Computed values

compound & symmetry & theory & result \\
\hline
CdLuZnZr & I4/mmm & HSE06 & V/N 21.6 A^3/atom \\
AlGa$_{4}$In$_{2}$N$_{7}$ & Imm2 & PET-OMAD-S+D3(BJ) (machine-learned potential) & compression modulus 173 GPa \\
ordered AlAs$_{0.5}$Sb$_{0.5}$ & P-4m2 & SCAN & m$_{h}$* (harmonic average over directions) 0.213 mₑ; Hill shear modulus 37.64 GPa; VRH-averaged elastic modulus E 94.56 GPa; elastic tensor component C$_{11}$ 121.7 GPa; elastic tensor component C$_{12}$ 24.38 GPa \\
AsBeCs & C2/m & PET-MAD-S 1.6 (machine-learned potential) & V/N 29.4 A^3/atom \\